First-principles data

Calculations on CCCCC adsorbed on the Mo(321) surface with rev-vdW-DF2 yield a minimum adsorbate–surface C–Mo distance of 2.15 Å and a longest C-C bond length in the adsorbate of 1.50 Å.